First-principles data

ZrSi2 [Cmcm], at 12 GPa by hybrid DFT (HSE06) → min. optical phonon freq. at Γ (imag. as negative) 181.1 cm-1
tetragonal CuCd<sub>2</sub>GaO<sub>4</sub> [I-42m, #121] by MACE-MPA-0 (machine-learned potential) → min. optical phonon freq. at Γ (imag. as negative) -45.77 cm-1